Simulation summary

## SD-Li2PO2N, for T = 300 K
r2SCAN meta-GGA results
a-axis lattice thermal conductivity of a single 100 nm grain: 8.8 W m-1 K-1
b-axis κph within one 100 nm crystallite: 11 W m-1 K-1
lattice thermal conductivity along the c axis within a single 100 nm grain: 15 W m-1 K-1

## intermetallic PrHg (No. 221)
r2SCAN meta-GGA results
max. phonon frequency: 117 cm-1
average phonon frequency ⟨ω⟩: 67 cm-1
Debye temperature from the mean phonon frequency: 129 K
largest phonon band gap: 0 cm-1
energy of zero-point lattice vibrations: 12.5 meV atom⁻¹
constant-volume specific heat capacity at 298 K: 0.145 J g⁻¹ K⁻¹

## SbS2 (No. 12), electrons as charge carriers
HSE06+SOC results
Seebeck coefficient at 900 K and a carrier concentration of 1e+18 cm⁻³: -658 μV/K
Seebeck coefficient at 900 K and a carrier concentration of 1e+19 cm⁻³: -463 μV/K
Seebeck coefficient at 900 K and a carrier concentration of 1e+20 cm⁻³: -273 μV/K
Seebeck coefficient at 900 K and a carrier concentration of 1e+21 cm⁻³: -114 μV/K

## WRu7 (P-6m2)
r2SCAN meta-GGA results
maximum phonon energy: 33 meV